DFT results

| Formula | Space group | System | Theory | Remark | Result | experiment |
|---|---|---|---|---|---|---|
| MnCo2Ga4 | R-3m | - | r²SCAN, from the Fermi surface | - | average plasma frequency 4.13 eV | - |
| YScSe3 (100) surface | Pnma, no. 62 | - | r²SCAN+rVV10 | - | surface formation energy 0.90 J m-2 | - |
| Lu2TiO5 | Cmcm, no. 63 | - | r²SCAN+rVV10 | - | calculated E_gap 3.33 eV | - |
| DyNiAl | P-62m | - | DFT (r2SCAN) | - | width of the photon-energy interval showing hyperbolic behaviour 0.00 eV; chroma in the L*a*b* color space 2; CIE 1976 lightness (L*) 78.6; a* -2; CIE b* -1; smallest principal plasma frequency ħω_p 2.91 eV | - |
| BaBi2O6 | P-31m, no. 162 | - | Boltzmann equation in r²SCAN+rVV10 | - | relative coherence contribution to the lattice thermal conductivity at 300 K (BTE, r2SCAN) 3.61 %; κph anisotropy ratio (max/min, 300 K, r2SCAN-BTE) 1.75; smallest eigenvalue of the κL tensor at 300 K (r2SCAN-BTE) 2.80 W m-1 K-1; mean relative phonon linewidth at 300 K (BTE, r2SCAN) 1.58 %; isotropically averaged lattice contribution to the thermal conductivity at 300 K (vdW-corrected r2SCAN) 4.19 W m-1 K-1 | - |
| SnP2S6 | R3, no. 146 | - | Boltzmann equation in r²SCAN+rVV10 | - | relative coherence contribution to the lattice thermal conductivity at 300 K (BTE, r2SCAN) 1.19 %; κph anisotropy ratio (max/min, 300 K, r2SCAN-BTE) 4.98; vdW-corrected r2SCAN phonon thermal conductivity κph in the direction of poorest heat conduction at 300 K 1.52 W m-1 K-1; mean phonon Γ/ω (r2SCAN+vdW, 300 K) 1.2 %; average lattice thermal conductivity at 300 K from the Boltzmann transport equation with r2SCAN 5.55 W m-1 K-1 | - |
| LiNbO3-type ZnSnO3 | R3c | - | DFT (r2SCAN) | - | lattice thermal conductivity along the a axis at 300 K from the Boltzmann transport equation with r2SCAN 7.65 W m-1 K-1; lattice thermal conductivity along the b axis at 300 K (BTE, r2SCAN) 7.65 W m-1 K-1; lattice thermal conductivity along [001] at 300 K obtained by solving the BTE with r2SCAN force constants 8.73 W m-1 K-1; phonon mean free path at which the normalized cumulative κL reaches 0.5 (BTE with r2SCAN, T = 300 K) 57.4 nm; isotopically pure average lattice thermal conductivity at 300 K (r2SCAN, BTE) 8.11 W m-1 K-1; four-phonon scattering fraction for heat-carrying modes at 300 K from the Boltzmann transport equation with r2SCAN 13.0 % | - |
| Ca2Zn | I4/mmm, no. 139 | - | vdW-DF3-opt2 | - | magnetic moment 0.00 μB/atom | - |
| Rh4SnSb12 | Im-3 | (310) surface | DFT (r2SCAN) | perhaps lowered by a distortion | surface formation energy 0.76 J m-2 | - |
| Ca3Ga3Sn2O12 | Ia-3d | (211) surface | DFT (r2SCAN) | - | surface formation energy 1.26 J m-2 | - |
| RhPt3Bi8 | P2/m, no. 10 | - | r²SCAN+rVV10 | - | bulk modulus 95 GPa | - |
| Ta3AlC2 MAX phase | - | - | rev-vdW-DF2 | - | ρ 12.43 g cm⁻³; energy relative to competing phases -14 meV per atom; DOS at the Fermi level 0.08 per eV per atom | density = 12.2 g/cm³ (theoretical density from lattice parameters) |
| Ta3AlC | Cmcm | - | DFT (r2SCAN) | - | ρ 13.08 g cm⁻³; energy relative to competing phases 34 meV per atom; E_coh 7.53 eV/atom; DOS at the Fermi level 0.34 per eV per atom | - |
| Ni7PtSi8 | P-1, no. 2 | - | DFT (r2SCAN) | - | width of the photon-energy interval showing hyperbolic behaviour 0.00 eV; chroma in the L*a*b* color space 4; CIE 1976 lightness (L*) 75.8; a* -3; CIE b* 3; smallest principal plasma frequency ħω_p 4.04 eV | - |
| CaMg4Ir | Cmcm | (021) surface | DFT (r2SCAN) | - | E_vac − EF 2.91 eV | - |
| ZnInAsTe | R3m | - | DFT (r2SCAN) | - | shear modulus 26 GPa; Young's modulus E 68 GPa | - |